DFT results

1. Hf₂SnSe₆ (C2/m, no. 12): rVV10 average DOS within approximately ±0.2 eV of the Fermi level 0.115 states/eV per atom
2. CaCoF4 (I41/a), (001) surface, 10.9 Å film: HSEsol total magnetic moment per atom 0.5 μ_B/atom
3. TaTi₂Nb₁₂ (I4/m, no. 87): HSE03 volume 18 Å³ per atom
4. Ba₃LaO₄ (C2/m, no. 12), neutral vacancy on the O sublattice (VO) (next to 5 Ba and 1 La), 32-atom host supercell, chemical potentials taken from the elemental phases: OFR2 (remark: doubtful: it includes the strain energy of another functional's geometry) formation energy E_f 6.4 eV
5. Rb₂AgNiF₆(1 1 0) surface (Fm-3m, no. 225), 8.9 Å thin film: PBEsol+DMFT calculated band gap Eg 0.0 eV
6. NaLiZnSe₂(0 0 1) surface (C2/m, no. 12), 7.9 Å thin film: r²SCAN calculated band gap Eg 2.4 eV
7. LaSc₂Al₂(1 0 0) surface (P4/mbm, no. 127), 4.3 Å thin film: r²SCAN average DOS within approximately ±0.2 eV of the Fermi level 1.430 states/eV per atom
8. Ba₄Ta₂O₉ (P6₃/m, no. 176): LDA (remark: doubtful: it includes the strain energy of another functional's geometry) E_form -3.3 eV atom⁻¹